With HSE06, we obtain for Si_P in SrCaP₂ (P-62m, no. 189) (2e Wyckoff site, (x, y, z) = (0, 0, 0.19)) a transition level above valence band (+1/0) of 0.14 eV, a transition level below conduction band (+1/0) of 0.99 eV, a transition level above valence band (0/-1) of 0.60 eV and a transition level below conduction band (0/-1) of 0.54 eV.
Calculations on Te vacancy in Cd3ZnTe4 (P-43m) with DD-RSH-CAM yield a transition level above valence band (+2/0) of 0.87 eV, a transition level below conduction band (+2/0) of 1.25 eV, a transition level above valence band (0/-2) of 1.95 eV and a transition level below conduction band (0/-2) of 0.17 eV.
With DD-RSH-CAM, we obtain for Hᵢ in GaAl₃P₄ (P-43m, no. 215) a transition level above valence band (+1/-1) of 1.50 eV and a transition level below conduction band (+1/-1) of 0.98 eV.
Calculations on Au on Si's site next to Te on Si's site in diamond cubic Si (Fd-3m) with HSE06 yield a transition level above valence band (+1/0) of 0.48 eV, a transition level below conduction band (+1/0) of 0.66 eV, a transition level above valence band (0/-1) of 0.90 eV and a transition level below conduction band (0/-1) of 0.24 eV.
With HSE06, we obtain for Si vacancy in wadsleyite (Mg2SiO4) (Imma) (remark: further charges may be stable) a transition level above valence band (-3/-4) of 3.26 eV and a transition level below conduction band (-3/-4) of 3.37 eV.
Calculations on Hᵢ in Sc₂S₃ (C2/m, no. 12) with r²SCAN with HSE06 band edges (remark: further charges may be stable) yield a transition level above valence band (+1/-1) of 1.87 eV and a transition level below conduction band (+1/-1) of 0.05 eV.
As measured, GaP (F-43m) has a defect level above the valence band of 70 meV (for Zn, acceptor, isolated, approximate). As measured, GaP (phase not stated) has a defect level above the valence band of 69.7 meV (for Zn, 20 K, acceptor, Ga site, infrared absorption). With r²SCAN with HSE06 band edges, we obtain for Zn on Ga's site in wurtzite GaP (P63mc) a transition level above valence band (0/-1) of 0.06 eV and a transition level below conduction band (0/-1) of 2.11 eV.
Calculations on In on Ta's site in wolframite InTaO4 (P2/c) with r²SCAN with HSE06 band edges (remark: further charges may be stable) yield a transition level above valence band (-1/-2) of 1.80 eV and a transition level below conduction band (-1/-2) of 3.50 eV.
Calculations on C on O's site in triclinic WO3 (P-1) (site 2i at 0.22 0.03 1.01) with HSE06 (remark: further charges may be stable) yield a transition level above valence band (+1/0) of 2.97 eV and a transition level below conduction band (+1/0) of 0.00 eV.
With HSE06, we obtain for Gd on Ba's site in Ba2Sn (Pnma) (site 4c at 0.15 0.25 0.58) (remark: further charges may be stable; 4f levels left out) a transition level above valence band (+1/0) of 0.36 eV and a transition level below conduction band (+1/0) of 0.00 eV.
Calculations on Hᵢ in FeAl₃ (P4₂/mnm, no. 136) with r²SCAN with HSE06 band edges yield a transition level above valence band (+1/-1) of 0.50 eV and a transition level below conduction band (+1/-1) of 0.16 eV.
With DD-RSH-CAM, we obtain for V_As in B₂AsP (P-4m2, no. 115) (remark: further charges may be stable) a transition level above valence band (+1/0) of 0.98 eV and a transition level below conduction band (+1/0) of 0.81 eV.
Calculations on V_O in CsOH (Pnma, no. 62) with HSE06 (remark: further charges may be stable) yield a transition level above valence band (+2/0) of 2.94 eV and a transition level below conduction band (+2/0) of 2.49 eV.
Calculations on Sb_Te in MgTe (F-43m, no. 216) with r²SCAN+rVV10 with HSE06 band edges yield a transition level above valence band (+2/+1) of 0.06 eV, a transition level below conduction band (+2/+1) of 3.28 eV, a transition level above valence band (+1/0) of 0.57 eV, a transition level below conduction band (+1/0) of 2.76 eV, a transition level above valence band (0/-1) of 1.27 eV and a transition level below conduction band (0/-1) of 2.06 eV.
Calculations on Sn_Si in low quartz (SiO₂) with r²SCAN with HSE06 band edges yield a transition level above valence band (0/-1) of 6.09 eV, a transition level below conduction band (0/-1) of 1.68 eV, a transition level above valence band (-1/-2) of 6.26 eV and a transition level below conduction band (-1/-2) of 1.52 eV.
Calculations on F_S in MgS (R3m, no. 160) (Wyckoff position 3a (0, 0, 0.53)) with r²SCAN with HSE06 band edges yield a transition level above valence band (+1/0) of 3.70 eV, a transition level below conduction band (+1/0) of 0.83 eV, a transition level above valence band (0/-1) of 3.98 eV and a transition level below conduction band (0/-1) of 0.55 eV.
Calculations on P on N's site in SiN2 (Pa-3) with r²SCAN with HSE06 band edges (remark: further charges may be stable) yield a transition level above valence band (+2/+1) of 0.39 eV, a transition level below conduction band (+2/+1) of 6.34 eV, a transition level above valence band (+1/0) of 0.87 eV and a transition level below conduction band (+1/0) of 5.86 eV.
With HSE06, we obtain for Zn_Si in kesterite Ag₂ZnSiSe₄ a transition level above valence band (0/-1) of 0.40 eV, a transition level below conduction band (0/-1) of 1.57 eV, a transition level above valence band (-1/-2) of 0.91 eV and a transition level below conduction band (-1/-2) of 1.06 eV.
With r²SCAN with HSE06 band edges, we obtain for Cu_Hg in stannite Cu₂HgSnS₄ a transition level above valence band (0/-1) of 0.04 eV and a transition level below conduction band (0/-1) of 0.65 eV.
Calculations on S vacancy in ZrP2S6 (P42/m) (site 4j at 0.18 0.84 0) with r²SCAN with HSE06 band edges (remark: From another starting structure this defect rearranged the whole cell, so a lower form exists, its energies are upper limits, and its levels may be wrong) yield a transition level above valence band (+1/0) of 0.40 eV and a transition level below conduction band (+1/0) of 2.10 eV.
With r²SCAN+rVV10 with HSE06 band edges, we obtain for Ga_Cu in chalcopyrite CuGaTe₂ (remark: further charges may be stable) a transition level above valence band (+2/0) of 0.69 eV and a transition level below conduction band (+2/0) of 0.71 eV.
With r²SCAN with HSE06 band edges, we obtain for Hᵢ in bridgmanite (MgSiO₃) a transition level above valence band (+1/-1) of 6.03 eV and a transition level below conduction band (+1/-1) of 1.91 eV.
With r²SCAN with HSE06 band edges, we obtain for Mg vacancy in orthorhombic MgSiN2 (Pna21) (remark: further charges may be stable) a transition level above valence band (-1/-2) of 2.08 eV and a transition level below conduction band (-1/-2) of 3.45 eV.
With r²SCAN with HSE06 band edges, we obtain for Zr on Zn's site in zinc-blende ZnSe (F-43m) (remark: further charges may be stable) a transition level above valence band (+2/+1) of 1.35 eV, a transition level below conduction band (+2/+1) of 1.07 eV, a transition level above valence band (+1/0) of 2.16 eV and a transition level below conduction band (+1/0) of 0.26 eV.
With HSE06, we obtain for N_O in y-Y₂Si₂O₇ (2e Wyckoff site, (x, y, z) = (0.99, 0.25, 0.34)) a transition level above valence band (+1/0) of 1.09 eV, a transition level below conduction band (+1/0) of 5.98 eV, a transition level above valence band (0/-1) of 1.95 eV and a transition level below conduction band (0/-1) of 5.12 eV.
With DD-RSH-CAM, we obtain for Zr on Y's site in YMgInS4 (Imma) (remark: further charges may be stable) a transition level above valence band (+1/0) of 2.20 eV and a transition level below conduction band (+1/0) of 0.02 eV.
Calculations on Ptᵢ in Li₂PtH₆ (Fm-3m, no. 225) with r²SCAN with HSE06 band edges (remark: further charges may be stable) yield a transition level above valence band (+4/+3) of 1.41 eV, a transition level below conduction band (+4/+3) of 2.49 eV, a transition level above valence band (+3/+2) of 1.58 eV, a transition level below conduction band (+3/+2) of 2.32 eV, a transition level above valence band (+2/+1) of 1.87 eV and a transition level below conduction band (+2/+1) of 2.03 eV.
With r2SCAN, we obtain for the Y_Hf–In_Hf pair in monoclinic HfO₂ (remark: the host may rearrange around In_Hf–Y_Hf(0)) a transition level above valence band (0/-2) of 0.34 eV.
Calculations on V_Sc in bixbyite Sc₂O₃ (Wyckoff position 8a (0, 0, 0)) with r²SCAN with HSE06 band edges yield a transition level above valence band (-2/-3) of 1.71 eV and a transition level below conduction band (-2/-3) of 3.99 eV.
With r²SCAN+rVV10 with HSE06 band edges, we obtain for V_Cs in Cs₃Pr₂PmS₆ (C2/m, no. 12) (Wyckoff site 4g, x = 0, y = 0.33, z = 0) (remark: further charges may be stable; 4f levels left out) a transition level above valence band (0/-1) of 0.41 eV and a transition level below conduction band (0/-1) of 2.59 eV.
Calculations on C_N in Al₅C₃N (P6₃mc, no. 186) with HSE06 yield a transition level above valence band (0/-1) of 0.16 eV and a transition level below conduction band (0/-1) of 1.47 eV.
Calculations on Sb_Ge in LiHo₃Ge₂O₈F₂ (C2/c, no. 15) with HSE06 (remark: 4f levels left out) yield a transition level above valence band (+1/-1) of 4.16 eV and a transition level below conduction band (+1/-1) of 2.02 eV.